ωB97X-D3(BJ) run on gas-phase reaction between RhCl3 and CH3 yielding RhCl2 and CH3Cl by abstraction (remark: a ground state's spin is unsure) finished: Rh-Cl distance (reacting bond in the first reactant) = 2.16 Å, Rh-Cl Mayer bond order (reacting bond in the first reactant) = 1.09, Hirshfeld charge on the Rh in the first reactant = 0.47 e
ωB97X-D3(BJ) run on an intermediate of the gas-phase silylation RhCl(CO)2 + Si2H6 → Rh(SiH3)(CO)2 + SiH3Cl, singlet, whose only reacting bonds are the old Rh-Cl and the new Rh-Si, off the path finished: Rh-Cl distance (bond that the reaction breaks) = 2.33 Å, Rh-Cl Mayer bond order (bond that the reaction breaks) = 0.93, Si-Si distance (bond that the reaction breaks) = 2.83 Å, Si-Si Mayer bond order (bond that the reaction breaks) = 0.17, Rh-Si distance (bond that the reaction forms) = 2.33 Å, Rh-Si Mayer bond order (bond that the reaction forms) = 0.90
ωB97X-D3(BJ) run on activated complex through which RhCl(CO)2 and SiH(CH3)3 exchange ligands in the gas phase to form RhH(CO)2 and SiCl(CH3)3, 2-step reaction in the singlet state, step 2 finished: Rh-Cl distance (bond that the reaction breaks) = 2.41 Å, Rh-Cl Mayer bond order (bond that the reaction breaks) = 0.52, Si-H distance (bond that the reaction breaks) = 3.70 Å, Si-H Mayer bond order (bond that the reaction breaks) = 0.00, Rh-H distance (bond that the reaction forms) = 1.57 Å, Rh-H Mayer bond order (bond that the reaction forms) = 0.89
ωB97X-D3(BJ) run on gaseous RhCl(OH)⁺, triplet, cation of: chloro(hydroxo)rhodium finished: Rh-Cl distance = 2.129 Å, Rh-O distance = 1.789 Å, Cl-Rh-O angle = 97 degrees
ωB97X-D3(BJ) run on entrance-channel complex of the gas-phase RhCl3 + H → RhCl2 + HCl abstraction, total electron spin 1/2 finished: Rh-Cl distance (bond that the reaction breaks) = 2.15 Å, Rh-Cl Mayer bond order (bond that the reaction breaks) = 1.09, H-Cl distance (bond that the reaction forms) = 2.61 Å, H-Cl Mayer bond order (bond that the reaction forms) = 0.03
ωB97X-D3(BJ) run on abstraction TS for RhCl3(g) + SiH3(g) → RhCl2(g) + SiH3Cl(g), on the S = 1/2 spin surface finished: Rh-Cl distance (breaking bond) = 2.31 Å, Rh-Cl Mayer bond order (breaking bond) = 0.64, Si-Cl distance (forming bond) = 2.31 Å, Si-Cl Mayer bond order (forming bond) = 0.63
ωB97X-D3(BJ) run on gas-phase ligand exchange between RhCl(CO)2 and Si2H6 to form RhH(CO)2 and SiH3SiH2Cl finished: Rh-Cl distance (reacting bond in the first reactant) = 2.24 Å, Rh-Cl Mayer bond order (reacting bond in the first reactant) = 0.84, Hirshfeld charge on the Rh in the first reactant = 0.27 e, Si-H distance (reacting bond in the second reactant) = 1.49 Å, Si-H Mayer bond order (reacting bond in the second reactant) = 0.95, Hirshfeld charge on the Si at the reaction site in the second reactant = 0.2 e
ωB97X-D3(BJ) run on gas-phase adduct of RhCl(PF3)2 with CH3OH preceding protonolysis to Rh(CH3O)(PF3)2 and HCl, spin-zero state finished: Rh-Cl distance (bond that the reaction breaks) = 2.32 Å, Rh-Cl Mayer bond order (bond that the reaction breaks) = 0.73, H-O distance (bond that the reaction breaks) = 0.98 Å, H-O Mayer bond order (bond that the reaction breaks) = 0.91, Rh-O distance (bond that the reaction forms) = 2.16 Å, Rh-O Mayer bond order (bond that the reaction forms) = 0.33
ωB97X-D3(BJ) run on reactant-side complex (gas-phase ligand exchange, RhCl(PF3)2 + Zn(C2H5)2 → Rh(C2H5)(PF3)2 + Zn(C2H5)Cl), spin-zero state finished: Rh-Cl distance (bond that the reaction breaks) = 2.33 Å, Rh-Cl Mayer bond order (bond that the reaction breaks) = 0.66, Zn-C distance (bond that the reaction breaks) = 1.98 Å, Zn-C Mayer bond order (bond that the reaction breaks) = 0.91, Rh-C distance (bond that the reaction forms) = 3.58 Å, Rh-C Mayer bond order (bond that the reaction forms) = 0.00
ωB97X-D3(BJ) run on gas-phase silylation TS for RhCl(PF3)2 + SiH4 → Rh(SiH3)(PF3)2 + HCl, singlet PES finished: Rh-Cl distance (breaking bond) = 2.43 Å, Rh-Cl Mayer bond order (breaking bond) = 0.54, H-Si distance (breaking bond) = 2.01 Å, H-Si Mayer bond order (breaking bond) = 0.21, Rh-Si distance (forming bond) = 2.45 Å, Rh-Si Mayer bond order (forming bond) = 0.71
ωB97X-D3(BJ) run on ligand-transfer intermediate in the gas-phase reaction RhCl(PF3)2 + SiH2Cl2 → RhH(PF3)2 + SiHCl3, singlet, Rh–Cl not yet broken, Rh–H already formed, no other reacting bond present finished: Rh-Cl distance (bond that the reaction breaks) = 2.30 Å, Rh-Cl Mayer bond order (bond that the reaction breaks) = 0.87, Si-H distance (bond that the reaction breaks) = 2.11 Å, Si-H Mayer bond order (bond that the reaction breaks) = 0.19, Rh-H distance (bond that the reaction forms) = 1.59 Å, Rh-H Mayer bond order (bond that the reaction forms) = 0.74
ωB97X-D3(BJ) run on post-reaction complex of the ligand exchange RhCl3 + Zn(C2H5)2 → Rh(C2H5)Cl2 + Zn(C2H5)Cl in the gas phase, spin-zero state finished: Rh-Cl distance (bond that the reaction breaks) = 2.39 Å, Rh-Cl Mayer bond order (bond that the reaction breaks) = 0.58, Zn-C distance (bond that the reaction breaks) = 4.21 Å, Zn-C Mayer bond order (bond that the reaction breaks) = 0.00, Rh-C distance (bond that the reaction forms) = 1.98 Å, Rh-C Mayer bond order (bond that the reaction forms) = 1.01
ωB97X-D3(BJ) run on gas-phase ligand exchange RhCp(CO)2 + AlCl3 → RhCl(CO)2 + AlCpCl2 finished: Rh-Cl distance (new bond in the first product) = 2.24 Å, Rh-Cl Mayer bond order (new bond in the first product) = 0.84, Hirshfeld charge on the Rh in the first product = 0.27 e, Al-C distance (new bond in the second product) = 2.19 Å, Al-C Mayer bond order (new bond in the second product) = 2.18, Hirshfeld charge on the Al in the second product = 0.46 e
ωB97X-D3(BJ) run on the transition state of the gas-phase protolysis RhCl(PF3)2 + HCOOH → Rh(HCOO)(PF3)2 + HCl, singlet path finished: Rh-Cl distance (breaking bond) = 2.45 Å, Rh-Cl Mayer bond order (breaking bond) = 0.48, H-O distance (breaking bond) = 1.46 Å, H-O Mayer bond order (breaking bond) = 0.18, Rh-O distance (forming bond) = 2.08 Å, Rh-O Mayer bond order (forming bond) = 0.40
ωB97X-D3(BJ) run on gas-phase reaction between RhCl3 and SiCl3 yielding RhCl2 and SiCl4 by abstraction (remark: a ground state's spin is unsure) finished: Rh-Cl distance (reacting bond in the first reactant) = 2.16 Å, Rh-Cl Mayer bond order (reacting bond in the first reactant) = 1.09, Hirshfeld charge on the Rh in the first reactant = 0.47 e
ωB97X-D3(BJ) run on gas-phase ligand exchange between RhH(CO)4 and AlCl3 to form RhCl(CO)4 and AlHCl2 finished: Rh-Cl distance (new bond in the first product) = 2.36 Å, Rh-Cl Mayer bond order (new bond in the first product) = 0.90, Hirshfeld charge on the Rh in the first product = 0.23 e, Al-H distance (new bond in the second product) = 1.56 Å, Al-H Mayer bond order (new bond in the second product) = 0.96, Hirshfeld charge on the Al in the second product = 0.54 e
ωB97X-D3(BJ) run on gaseous RhCl2(OH), name: dichloro(hydroxo)rhodium (remark: a ground state's spin is unsure) finished: Rh-Cl distance (center to ligand) = 2.171 Å, Rh-O distance = 1.809 Å, Cl-Rh-Cl angle = 103 degrees, smallest Cl-Rh-O angle = 115 degrees, largest Cl-Rh-O angle = 116 degrees
ωB97X-D3(BJ) run on post-reaction complex of the ligand exchange RhCl3 + AlI3 → RhCl2I + AlClI2 in the gas phase, spin-zero state finished: Rh-Cl distance (bond that the reaction breaks) = 2.55 Å, Rh-Cl Mayer bond order (bond that the reaction breaks) = 0.41, Al-I distance (bond that the reaction breaks) = 4.68 Å, Al-I Mayer bond order (bond that the reaction breaks) = 0.00, Rh-I distance (bond that the reaction forms) = 2.50 Å, Rh-I Mayer bond order (bond that the reaction forms) = 1.11
ωB97X-D3(BJ) run on gas-phase silylation TS for RhCl(CO)2 + SiH2Cl2 → Rh(SiHCl2)(CO)2 + HCl, 2-step reaction in the singlet state, step 1 finished: Rh-Cl distance (bond that the reaction breaks) = 2.30 Å, Rh-Cl Mayer bond order (bond that the reaction breaks) = 0.78, H-Si distance (bond that the reaction breaks) = 1.53 Å, H-Si Mayer bond order (bond that the reaction breaks) = 0.65, Rh-Si distance (bond that the reaction forms) = 2.78 Å, Rh-Si Mayer bond order (bond that the reaction forms) = 0.28